quartz (silica) (space group P3_221, No. 154), (B_Si + C_Si) complex, C1-symmetric defect with net charge 0
functional: PBEsol at r2SCAN's lattice
length of the shortest C–O bond at the defect center: 1.208 Å
mean B–O distance (defect B to 3 O neighbours): 1.372 Å

surface step CH3CH* + O* → CH2CH* + OH* on the (211) face of rhodium
functional: r2SCAN+rVV10//rev-vdW-DF2
remark: not checked against measurements; the slab's lower magnetic state isn't used
Δ_rE for separately adsorbed species: -0.44 eV

the gas-phase reaction SnEt4 + NH3 → SnEt3(NH2) + C2H6
functional: ωB97M(2)//PBE0-D3(BJ)
remark: not checked against measurements
ΔH_rxn at 298 K: -24.5 kJ/mol

TiN(111):F (one F in each N site of the next layer to grow), HfCl4 adsorbed, lateral cell area: 0.93 nm²
functional: transition-state theory on optB88-vdW//r2SCAN+rVV10
remark: not checked against measurements
Arrhenius activation energy for molecular desorption (250 °C): 0.41 eV
log10 of the first-order rate constant for molecular desorption in s⁻¹ at 150 °C: 11.3
log10 of the first-order rate constant for molecular desorption in s⁻¹ at 250 °C: 12.2
log10 of the first-order rate constant for molecular desorption in s⁻¹ at 350 °C: 12.8

bare α-Al2O3(0001), C atom (bonded to O, and to Al of the surface) of intact adsorbed CO, coverage 0.73 per nm²
functional: r2SCAN+rVV10
carbon–oxygen bond length: 1.12 Å
adsorbate–substrate bond distance d(C–Al): 2.15 Å
z coordinate relative to the highest non-hydrogen atom of the slab without adsorbate: 2.3 Å

bond scission of adsorbed CCHCHO that gives CCHCO* and H* on iridium (111)
functional: harmonic transition-state theory on rev-vdW-DF2
remark: this method missed its lab check on barriers
base-10 logarithm of the forward reaction rate constant in s⁻¹ at 200 °C: 7.9
base-10 logarithm of the forward reaction rate constant in s⁻¹ at 300 °C: 8.9
base-10 logarithm of the forward reaction rate constant in s⁻¹ at 400 °C: 9.6
log10 of the reverse rate coefficient in s⁻¹ per surface site at 300 °C, for unit coverages of the reacting species: 6.5

gas-phase dissociation InMe3(thf)⁻ (in loosely held pieces) → InMe2(thf)⁻ (as loosely held pieces) + CH3, thf: tetrahydrofuran
functional: ωB97M-V//ωB97X-D3(BJ)
remark: not checked against measurements; the ion is at best metastable; a dipole-bound anion wouldn't show in this basis
energy change on dissociation at 0 K: 1.72 eV

InGaZnO4 (amorphous, low density, 5.24 g/cm³), O atom (bonded to 1 In and 3 Zn; 2.69 Å from the defect) at an O vacancy holding one H (charge +1; as H on metal; the missing O was bonded to 1 In, 1 Ga and 1 Zn; nearest metals Ga at 1.6 Å, Zn at 2.1 Å, In at 2.5 Å, Zn at 3.0 Å and In at 3.6 Å)
functional: r2SCAN meta-GGA
remark: such values missed their lab check; a learned potential made the glass
oxygen-17 quadrupolar coupling C_Q: 2.73 MHz
EFG tensor asymmetry: 0.53